Simulation summary

CrWMoO9 (P2/m, No. 10) was studied in PET-MAD-S 1.6 (machine-learned potential) (remark: doubtful: the cell and its end members may not have kept one structure), where its mixing energy relative to W2MoO9 and Cr2MoO9 in the Cmmm structure equals 23.72 meV/atom.